Calculated properties

NaLi₂Ga₂O₃(BO₃) in Cmc2₁
functional: r2SCAN+rVV10
density: 3.69 g/cm³
energy above competing phases: 29 meV/atom
cohesive energy: 5.11 eV/atom

Ir₂Ga₂Ge in P-3m1
functional: r2SCAN
density: 12.52 g/cm³
cohesive energy: 5.09 eV/atom
states at Fermi level: 0.411 per eV per atom

SiTe2 in Ibam, (110) surface
functional: r2SCAN+rVV10
ionization potential: 5.18 eV

NiPdTe in P2₁/m
functional: r2SCAN+rVV10
magnetic moment: 0.00 μB/atom

NaSr₉V₆O₂₅ in P3
functional: r2SCAN+U
volume: 15.8 Å³/atom

Rb2BaAu4 in Immm
functional: r2SCAN
shear modulus: 9 GPa
Young's modulus: 24 GPa

NdMg₁₂ in I4/mmm, H interstitial
functional: r2SCAN
remark: 4f moments left out
binding energy of one added H atom: 0.06 eV
volume that one added H atom takes up: 1.4 Å³
change of the cell's net moment with one H atom added: 0.00 μB

Ru₂ZrAl in Fm-3m, (111)-oriented surface
functional: r2SCAN
surface energy: 2.58 J/m2